amorphous InGaZnO4 of low density (5.24 g/cm³), Zn atom (neighbours O at 1.97, 1.98, 2.04 and 2.11 Å; H at 1.69 Å; nearest metal Zn at 2.93 Å; 1.69 Å from the defect) at interstitial H (charge 0; as H on metal; nearest metals Zn at 1.7 Å, In at 2.2 Å, Zn at 2.5 Å, Ga at 2.8 Å and In at 3.1 Å) | HSE06 on r2SCAN geometries (remark: a learned potential made the glass; the structure isn't a minimum in HSE06; this form is never the stable one in HSE06) | net s spin on the atom (in its PAW sphere): -0.013 electrons | net p spin on the atom (in its PAW sphere): -0.002 electrons | net d spin on the atom (in its PAW sphere): 0.084 electrons